clean W(110) compared with amorphous HfO₂ with an OH density of 6.7 nm⁻², initial uptake of tetrakis(dimethylamido)hafnium after the inhibitor C6H6 (100 Pa; a full layer wherever it stays), precursor at 10 Pa by transition-state theory on r2SCAN+rVV10 (no better than guessing on published processes) (remark: this method missed its lab check on sticking probabilities; first steps on ideal surfaces, not a film's selectivity; one patch of a glass that a learned potential made; this approach missed its lab check on selectivity; uptake on W(110) is rough) → log10 of the uptake selectivity for W(110) over HfO₂ (ratio of rates) at 150 °C -17.6, log10 of the uptake selectivity for W(110) over HfO₂ (ratio of rates) at 250 °C -16.3, log10 of the uptake selectivity for W(110) over HfO₂ (ratio of rates) at 350 °C -15.4